formula, functional, result
"boron dopant replacing silicon at site 4 of atomic plane 4 (coordinated by 4 Si) at the interface between silicon and amorphous Ti₀.₅₀Si₀.₅₀, sample 14", "r²SCAN (VASP, relaxed)", energy change on segregation from the bulk -0.52 eV; electron barrier height shift 0.521 eV; added volume ΔV from the dopant -10.9 Å³
Σ = 9 (114) CSL boundary in copper containing an interstitial S atom at site 1 and C in place of the loosely packed host atom, "r²SCAN (CP2K, on a learned potential's structure, mesh ang: 28, transmission mesh ang: 130)", GB resistance-area product (RA) 0.796 fΩ m²
"antimony dopant replacing silicon at site 1 of atomic plane 4 (coordinated by 4 Si) at the interface between silicon and amorphous Ti₀.₅₀Si₀.₅₀, sample 14", a tunnelling model on HSE06 with spin–orbit coupling, common logarithm of the specific contact resistance ρc in Ω·cm² -9.45
"F hopping along Si³⁺-O-Si⁴⁺ at a Si(111)/SiO2 interface, model B (across 22: Si-O-Si 137°) at -2.4% strain with charge -1", "HSE06 (VASP, on relaxed structures)", formation energy referenced to the atom in crystalline Si and the host in the same charge state -2.08 eV
oxygen on a monolayer of Co on Ru(0001), "r²SCAN (our DFT code, four layers)", oxygen adsorption energy (θ = 1/4 ML) -3.22 eV; wavenumber of the perpendicular mode of adsorbed O at 1/4 ML 428 1/cm
(112̄1) grain boundary in ruthenium with oxygen occupying interstitial position 1, DFT-r2SCAN, energy of segregation per defect -0.91 eV; GB energy 0.33 J m-2; grain boundary expansion 0.442 Å; GB resistance-area product (RA) 0.764 fΩ m²
Σ17(410) grain boundary in Cu with substitutional S at the loose site, DFT-r2SCAN, energy of segregation per defect -1.08 eV; GB energy 0.32 J m-2; grain boundary expansion 0.982 Å; GB resistance-area product (RA) 0.766 fΩ m²
Σ13(510) GB in W containing an interstitial Cl impurity in cavity 1, DFT-r2SCAN, grain boundary expansion 0.782 Å; GB resistance-area product (RA) 1.821 fΩ m²